formula, case, method, remark, free-surface segregation energy from an interstitial site in bulk Au (negative if bound) (solute left where the cleavage finds it) [eV]
C solute atom at the [1-10]-axis Σ11 symmetric tilt CSL boundary on the (113) plane of fcc Au, 1 solute atom per 0.71 nm², DFT-r2SCAN, not checked against measurements, -1.13